First-principles data

Crystal; System; Theory; Remark; Result
amorphous InGaZnO4 (cooled at 270 K/ps); "Ga atom (bonded to 4 O; 3.80 Å from the defect) at an O vacancy holding two H (charge +2; as one H on metal and a hydroxyl; the missing O was bonded to 2 In and 2 Ga; nearest metals Ga at 1.8 Å, In at 2.0 Å, Ga at 2.4 Å, In at 2.6 Å and In at 3.7 Å)"; HSE06 on r2SCAN geometries; "such values missed their lab check; a learned potential made the glass"; quadrupole interaction constant C_Q of the ⁷¹Ga nucleus -15.5 MHz
amorphous SiO2 with 4.1×10¹⁴ OH/cm²; "reaction [C4H10O2Si]H* + HfCl4 → [C4H10O2Si]HfCl3* + HCl at a full inhibitor layer of butyltrihydroxysilane (bound by Si(nBu)(OH)3 + H* → SiC4H11O2* + H2O; 2.8 per nm²), 1.45 nm² cell, gas at 10 Pa"; transition-state theory on r2SCAN+rVV10; "not checked against measurements; one patch of a glass that a learned potential made; the slab has a lower form; with estimated vibrations"; "decadic logarithm of the rate constant for release of the gaseous product from the surface in s⁻¹ at 250 °C 12.7; log10 of the reaction probability per surface collision at 250 °C 0.0"